{"compound": "Er₄Pd₃Cu", "space_group": "Im3̄m, cubic", "method": "DFT-r2SCAN", "ΔH_f [eV atom⁻¹]": -0.80}
{"compound": "KSbCl₄", "space_group": "P2/c, monoclinic", "method": "vdW-DF3-opt2", "ΔH_f [eV atom⁻¹]": -1.43}
{"compound": "Pr2Mo4O15", "space_group": "P-1", "method": "DFT-HSE06", "ΔH_f [eV atom⁻¹]": -2.40}
{"compound": "In₃AsSe₆", "space_group": "P1̄, triclinic", "method": "r2SCAN+rVV10", "ΔH_f [eV atom⁻¹]": -0.51}
{"compound": "Bi₃Ta₁₃O₃₆", "space_group": "P1, triclinic", "method": "DFT-r2SCAN", "ΔH_f [eV atom⁻¹]": -2.79}
{"compound": "NbRu3", "space_group": "P63/mmc", "method": "DFT-r2SCAN", "ΔH_f [eV atom⁻¹]": -0.14}
{"compound": "LiPa3O8", "space_group": "I4/mmm", "method": "DFT-HSE06", "ΔH_f [eV atom⁻¹]": -3.61}
{"compound": "ScHfSb", "space_group": "P4/nmm, tetragonal", "method": "DFT-r2SCAN", "ΔH_f [eV atom⁻¹]": -0.76}
{"compound": "CdMnSnO₄", "space_group": "Imma, orthorhombic", "method": "DFT-HSE06", "ΔH_f [eV atom⁻¹]": -1.60}
{"compound": "chalcopyrite lithium gallium ditelluride", "space_group": "I4̄2d, tetragonal", "method": "DFT-HSE06", "ΔH_f [eV atom⁻¹]": -0.76}
{"compound": "WZ indium monophosphide", "expt.": "InP (F-43m): formation enthalpy -88.7 kJ/mol (298 K)", "method": "DFT-HSE06", "ΔH_f [eV atom⁻¹]": -0.33}
{"compound": "HfVO₄", "space_group": "P2/c, monoclinic", "method": "r2SCANh", "ΔH_f [eV atom⁻¹]": -3.26}
{"compound": "orthorhombic magnesium germanium nitride", "space_group": "Pna2₁, orthorhombic", "method": "DFT-r2SCAN", "ΔH_f [eV atom⁻¹]": -0.73}
{"compound": "AgC2S2O6F6", "space_group": "P-1", "method": "r2SCAN+rVV10", "ΔH_f [eV atom⁻¹]": -1.38}
{"compound": "Li3SbS4", "space_group": "Pmn21", "method": "DFT-r2SCAN", "ΔH_f [eV atom⁻¹]": -1.00}
{"compound": "AgSbSe3", "space_group": "C2/m", "method": "r2SCAN+rVV10", "ΔH_f [eV atom⁻¹]": -0.13}